Compound & Space group & Case & Method & Remark & Harmonic mean of the directional hole effective masses [m0] \\
\hline
ordered Cd$_{0.5}$Zn$_{0.5}$Cl$_2$ & P2/m & - & LDA & doubtful & 1.247 \\
Y4HfTi2SnO14 & C2/m & - & GGA-PBEsol & doubtful & 1.111 \\
Ga$_4$Al$_2$As$_3$P$_3$ & P1 & - & MS2 & - & 0.290 \\
NaBi$_4$O$_6$I & P6/mmm & - & RPBE & - & 1.430 \\
CaPbHfTiO6 & Pm & - & mBJ & doubtful & 3.089 \\
Mg$_2$HfSnO$_6$ & R3 & - & WC & doubtful & 2.081 \\
ordered Cd$_{0.2}$Zn$_{0.8}$Te$_{0.1}$S$_{0.5}$Se$_{0.4}$ & Pm & - & GGA-PBE & - & 0.343 \\
Sr$_2$CaMgC$_4$O$_{12}$ & Pm & - & r²SCAN & doubtful & 2.908 \\
In3GaSe4 & Pm & - & PBE+D3 & doubtful: the gap is so narrow that the bands may be inverted & 0.109 \\
Al2 Ga1 In1 N6 Sc2 & Amm2 & - & GGA-PBE & - & 0.609 \\
Cs2ZnCdCl3Br3 & P3m1 & - & GGA-PBE & doubtful & 1.059 \\
ordered Sn$_{0.5}$Ge$_{0.5}$S$_{0.5}$Se$_{0.5}$ & Pmc2$_1$ & ultrathin sheet, 1 layer & GLLB-SC & - & 0.392 \\